When an additional scandium atom in the amorphous Si3N4 matrix (charge +2, Fermi level at mid-gap, mean over cells' lowest sites) is calculated with DD-PBE0 on r2SCAN geometries (remark: not checked against measurements; a learned potential made the glass; the guest binds to a flaw of the glass in some cells; an electronic state is unsure; the glass settled further in some cells), the E_sol (ref. free Sc atom) is -4.82 eV.

When an O atom (in C2H4O2; bonded to C, and to Si of the surface) of reacted acetic acid (inserted into a surface Si-Si bond) on dimerized Si(100) (2×1) fully covered by OH/H pairs, one per dimer, with the OH groups in line along one side of the row (coverage 0.85 per nm²) is calculated with r2SCAN ΔSCF on r2SCAN+rVV10 geometries (remark: not checked against measurements; other products may be lower), the ΔE_B(O 1s) relative to C-bonded O in AcOH gas is -2.00 eV, the initial-state O 1s chemical shift referenced to C-bonded O in the free AcOH molecule is 0.64 eV and the O 1s final-state shift (screening part only) vs. C-bonded O in AcOH(g) is -2.64 eV.

We ran r2SCAN+rVV10 on Mo(CO)6 adsorbed on w-CoO(0001) with a bridging OH density of 5.7 × 10¹⁴ cm⁻² (Co native oxide model) (1.40 nm² cell) and found that its minimum interatomic distance between O of the adsorbed molecule and Co of the substrate surface is 2.94 Å and its adsorbate net charge from Bader analysis is -0.06 e.

When C2 adsorbed on the Mo/N-terminated (001) surface of β-Mo2N is calculated with r2SCAN+rVV10//rev-vdW-DF2 (remark: the same calculation in rev-vdW-DF2 missed its lab check), the formation energy referenced to gas-phase CH4 and H2 is 2.90 eV.

When a native carbon interstitial (C_i) in 3C-silicon carbide (F-43m, No. 216) (3C polytype, charge +1, spin 1/2, about D2 symmetry, nucleus: C with 4 Si at 1.84 to 1.90 Å, 2.79 Å from the atom with the most spin, mean of 4 alike) is calculated with PBEsol on HSE06 geometries, the ¹³C isotropic hyperfine parameter a_iso is 18.5 MHz, the b(¹³C) (where A∥ = a + 2b) is 3.51 MHz and the spin density integrated over the atom's Voronoi cell is 0.036 electrons.

We ran r2SCAN+rVV10 on B substituting for Al at the 180° domain wall on (10-10) in wurtzite AlN (the zigzag inversion boundary IDB*, at +4% biaxial strain across the polar axis, charge 0, one defect per 94 Å² of wall) and found that its min. B bond length (most stable DW site) is 1.60 Å, its net atomic charge of B from Bader analysis, most stable site at the DW is 2.14 e, its shortest bond length of B in the energetically favored domain is 1.60 Å and its Bader charge on B in the energetically favored domain is 2.12 e.

When YPd2Si2 (I4/mmm, No. 139) (r2SCAN structure) is calculated with HSE06, the v_F (Fermi-surface average) is 8.28 ×10⁵ m/s.

When perovskite (BaTiO3)_8 containing 3 substitutional Ca at Ba positions (one quasi-random cell, stress-free, space group Pmm2, pseudocubic axes a ≤ b ≤ c) is calculated with LDA (remark: not checked against measurements; the perovskite cell's tilts and polarity may come from its cation order), the average bond angle at the anions bridging octahedra is 171.6 °.

We ran rev-vdW-DF2 on the reaction Ti(N(CH3)2)2Cp(NH)* → Ti(N(CH3)2)2CpN* + H* on N/Ti-terminated TiN(100) (remark: this method missed its lab check) and found that its activation energy (E_a) relative to the adsorbed reactant state is 1.55 eV.

We ran ωB97X-D3(BJ) on gaseous triplet CuH2Cl (remark: a species has a lower, rearranged form; a species is a high-lying triplet, not what would really form) and found that its dipole moment is 2.76 D.

We ran ωB97M-V//r2SCAN+rVV10 on a neutral Ge atom on Si's site in Si(001)-2x1:H (2.36 nm² cell) (remark: r2SCAN+rVV10 missed its lab check) and found that its segregation energy from the ninth to the top atomic layer, negative if favourable is 0.11 eV, its ΔE(9→2), negative when favorable is -0.02 eV, its segregation energy to the 3rd atomic layer from the 9th, between the dimer rows (negative = energetically favored) is -0.03 eV, its E_seg(9→3), site below a dimer row, negative = favourable is 0.03 eV, its segregation energy from layer 9 to layer 4 (between dimer rows), negative if favorable is -0.03 eV and its segregation energy from layer 9 to layer 4 (beneath a dimer row), negative if favorable is 0.03 eV.

We ran HSE06 on r2SCAN geometries on an O atom (bonded to 2 In and 1 Ga; 2.92 Å from the defect) at interstitial H (charge -1; as H on metal; nearest metals In at 1.7 Å, Zn at 1.9 Å, Ga at 2.3 Å, Ga at 2.9 Å and In at 3.3 Å) in a-InGaZnO (In:Ga:Zn = 1:3:2) (remark: such values missed their lab check; a learned potential made the glass; usually not the lowest form at this charge) and found that its ¹⁷O quadrupolar coupling constant C_Q is 3.20 MHz.

We ran HSE06 ΔSCF on r2SCAN geometries on a nitrogen–sulfur defect pair (N_i–S_O) in m-hafnium oxide (charge -3, on the O site with 3 Hf at 2.04 to 2.14 Å, atom: S with 3 Hf at 2.32 to 2.51 Å and 6 O at 2.66 to 2.95 Å, part of the defect) (remark: such values missed their lab check, which had only other elements) and found that its S 2p core-level binding energy shift relative to substitutional S on the O site in charge state 0 is -0.74 eV.

We ran transition-state theory on rev-vdW-DF2//r2SCAN+rVV10 on the reaction Ta(NMe2)5 → C10H29N5Ta* + H* (by C-H scission; Ta(NMe2)5 = pentakis(dimethylamido)tantalum) at a full inhibitor layer of acetylacetone (enol) (bound by Hacac → C5H7O2* + ½ H2; 2.7 per nm²), less one molecule per cell, on bare Cu(111) slab (1.48 nm² cell, gas at 10 Pa) (remark: not checked against measurements; a product has no bond to the surface, and might desorb; an unconfirmed saddle; assumes that the H is carried off; the inhibitors move aside, over an unknown barrier; with estimated vibrations) and found that its log10 of the net turnover frequency in s⁻¹ at 150 °C, neglecting competing reactions is 1.0, its log10 of the net turnover frequency in s⁻¹ at 250 °C, neglecting competing reactions is 0.5 and its log10 of the net turnover frequency in s⁻¹ at 350 °C, neglecting competing reactions is 0.1.

When the K + Ni system (two neutral atoms in free space) (lowest electronic state found, relative to the separate atoms) is calculated with scalar-relativistic r2SCAN (remark: not checked against measurements), the potential energy of interaction with the atoms 0.2 Å apart is 9995.7 eV, the potential energy of interaction with the atoms 0.25 Å apart is 6193.9 eV, the potential energy of interaction with the atoms 0.3 Å apart is 3980.8 eV, the potential energy of interaction with the atoms 0.35 Å apart is 2669.1 eV, the potential energy of interaction with the atoms 0.4 Å apart is 1869.9 eV and the potential energy of interaction with the atoms 0.45 Å apart is 1362.1 eV.

We ran r2SCAN+rVV10 on MoO2Cl2 adsorbed on a full inhibitor layer of butanethiol (bound by BuSH → C4H9S* + H*; 5.1 per nm²), less one molecule per cell, on clean C54-TiSi2(001) (1.57 nm² cell) (remark: not checked against measurements; the slab has a lower form) and found that its molecular E_ads, negative for exothermic adsorption is -2.12 eV.

When BuPO3H2 adsorbed on bare RuO2(110) (coverage 0.85 per nm², intact) is calculated with r2SCAN+rVV10 (remark: this method missed its lab check; the slab's magnetism is unchecked; the slab's magnetism is probably much exaggerated; at best metastable, as a reacted form is lower in r2SCAN+rVV10), the electronic adsorption energy ΔE_ads, exothermic negative is -2.77 eV.

When an O atom (bonded to 2 Ga and 1 Zn; to 1 In, 2 Ga and 1 Zn without the defect; 2.97 Å from the defect) at interstitial H (charge +1; as a hydroxyl; nearest metals Zn at 2.3 Å, In at 2.6 Å, Ga at 2.6 Å, Zn at 2.7 Å and In at 3.0 Å) in amorphous InGaZnO4 cooled from the melt at 270 K/ps is calculated with HSE06 on r2SCAN geometries (remark: such values missed their lab check; a learned potential made the glass), the ¹⁷O quadrupolar coupling constant C_Q is 3.64 MHz.

We ran r2SCAN on nitrogen-site chlorine (Cl_N) in α-gallium nitride (charge +2) and found that its Cl-Ga bond length (3 nearest Ga atoms) is 2.36 Å, its radial force constant k_r between Cl and each of its 3 nearest Ga neighbours is 3.5 eV/Å², its Cl–Ga distance (4th nearest Ga atom) is 2.42 Å and its spring constant along the line from chlorine to the 4th closest gallium atom is 2.5 eV/Å².

We ran rev-vdW-DF2//r2SCAN+rVV10 on the ligand transfer Cl* + Hacac → acac* + HCl, which hands acac to a top Cu atom (originally bonded to 3 Cl) on (110) surface of CuCl (1.60 nm² cell) (remark: not checked against measurements; the whole slab distorted, so it may not be the real surface) and found that its energy of adsorption before the reaction step (negative if bound) is -0.70 eV, its energy of reaction from the isolated reactants to the adsorbed products, without desorption is 0.74 eV and its reaction energy from the separated reactants to the separated products, in the surface's lowest form found is 0.75 eV.

We ran ωB97M(2)//PBE0-D3(BJ) on gaseous Fe(acnac)3 (acnac: 4-methylamino-3-penten-2-onato) (remark: a ground state's spin is unsure) and found that its energy of the sextet relative to the doublet is 76.1 kJ/mol and its energy of the quartet relative to the doublet is 86.8 kJ/mol.

When Sc-substituted GaN in the layered hexagonal phase, kept flat, with Sc at 50% cation-site occupancy (clamped to the wurtzite phase's (0001) plane at -3% biaxial strain, one quasi-random Ga24Sc24N48 cell) is calculated with r2SCAN (remark: the same calculation in HSE06 missed its lab check), the calculated E_g (counting any defect levels) is 2.16 eV.

We ran ωB97M-V/SMD//B3LYP-D4 with no outer waters on [SeO3]²⁻(aq) (trigonal pyramidal, singlet) and found that its partial charge on Se from IAO population analysis is 1.62 e and its mean q_IAO per oxo ligand is -1.21 e.

We ran ωB97X-D3(BJ) on gaseous Ru(dmbd)(CO)3⁺ (doublet, cation of: tricarbonyl(2,3-dimethylbutadiene)ruthenium) and found that its Ru Hirshfeld charge is 0.37 e, its Hirshfeld charge on the 2,3-dimethylbutadiene ligand is 0.36 e, its Hirshfeld charge per carbonyl ligand is 0.09 e, its unpaired spin population on ruthenium from Hirshfeld analysis is 0.54, its Hirshfeld spin population on the 2,3-dimethylbutadiene ligand is 0.27 and its minimum Hirshfeld spin population on a single CO ligand is 0.05.

When an In atom (neighbours O at 2.12, 2.19, 2.21, 2.26 and 2.26 Å; nearest metal In at 3.11 Å; 2.02 Å from the defect) with the most spin in its sphere at an O vacancy (charge +1; the missing O was bonded to 4 In; nearest metals In at 2.0 Å, In at 2.0 Å, In at 2.3 Å, In at 3.6 Å and In at 3.7 Å) in a-InGaZnO (In:Ga:Zn = 5:1:3) is calculated with LAK on r2SCAN geometries (remark: a learned potential made the glass; it may ionize in a larger cell; this form is never the stable one in HSE06), the l = 0 component of the spin population in the atom's PAW augmentation sphere is 0.051 electrons, the n_p↑ − n_p↓ within the atomic PAW sphere is 0.042 electrons and the d component of the site-projected spin magnetisation (PAW sphere) is 0.007 electrons.

When the reaction Ir(C2H4)2Cp(g) + 18 H2O(g) → Ir(s) + 9 CO2(g) + 49/2 H2(g) is calculated with ωB97M-V with measured sublimation enthalpies (remark: this method missed its lab check), the Δ_rH(298 K) is 6.58 eV.

When the reaction [C2H5S]* + Mo(CO)6 → [C2H5S]Mo(CO)5* + CO at a full inhibitor layer of ethanethiol (bound by EtSH + OH* → C2H5S* + H2O; 4.5 per nm²) on amorphous Al2O3 with 7.2 OH per 100 Å² of surface (1.11 nm² cell, gas at 10 Pa) is calculated with transition-state theory on HSE06-D3(BJ)//r2SCAN+rVV10 (remark: not checked against measurements; one patch of a glass that a learned potential made; the slab has a lower form; with estimated vibrations), the log10 of the net turnover frequency in s⁻¹ at 150 °C, neglecting competing reactions is -8.8, the log10 of the net turnover frequency in s⁻¹ at 250 °C, neglecting competing reactions is -7.1 and the log10 of the net turnover frequency in s⁻¹ at 350 °C, neglecting competing reactions is -5.9.

When a surface Co atom (bonded to 9 Co, and to N of the adsorbate; level with the adsorbate-free surface's top heavy atom) beside intact adsorbed pyrrole on Co(0001) (clean surface) (coverage 1.19 per nm²) is calculated with PBEsol ΔSCF on r2SCAN+rVV10 geometries (remark: its lab check passed, but had no case like this; about the mean of a spin-split line), the Co 2p3/2 core-level shift with respect to the substrate line is -0.12 eV.

When the vapor-phase elimination of atomic I from SnI4 to give SnI3 is calculated with r2SCAN-D4//ωB97X-D3(BJ) (remark: not checked against measurements), the dissociation energy at 0 K is 2.16 eV.

When the reaction O-[C3H9Si]* + Si2Cl6 → O-Si(SiCl3)Cl2* + [C3H9Si]Cl at a full inhibitor layer of (dimethylamino)trimethylsilane (bound by SiMe3(NMe2) + H* → SiC3H9* + C2H7N; 2.8 per nm²) on amorphous SiO2 with 4.1 OH per nm² (1.45 nm² cell) is calculated with r2SCAN+rVV10 (remark: an unconfirmed saddle; one patch of a glass that a learned potential made; the slab has a lower form), the TS Si···Cl distance, shorter reacting contact is 2.26 Å, the longer forming-or-breaking Si-Cl distance at the TS is 2.71 Å, the TS Si···O distance, shorter reacting contact is 1.71 Å and the longer forming-or-breaking Si-O distance at the TS is 2.38 Å.

We ran HSE06 on r2SCAN geometries on a Ga atom (bonded to 4 O; 3.85 Å from the defect) at an O vacancy holding one H (charge +1; as H on metal; the missing O was bonded to 3 Ga; nearest metals Ga at 1.8 Å, Ga at 1.8 Å, Ga at 2.2 Å, Ga at 3.5 Å and Ga at 3.9 Å) in amorphous In-Ga oxide (In:Ga = 1:5) (remark: such values missed their lab check; a learned potential made the glass) and found that its ⁷¹Ga quadrupole coupling constant (C_Q) is -10.8 MHz.

We ran ωB97X-D3(BJ) on the MoO2Br2 + CH3OH → MoO2(CH3O)Br + HBr TS (protolysis, gas phase) (singlet path) and found that its modulus of the imaginary frequency ω‡ is 651 1/cm and its Hirshfeld charge of the first reactant fragment is -0.06 e.